Na3In2GaO6 (space group P-31m) | PBEsol | calculated smallest direct gap 2.218 eV
Mg2Zn2S3Te (space group R3m) | r2SCAN | calculated smallest direct gap 0.808 eV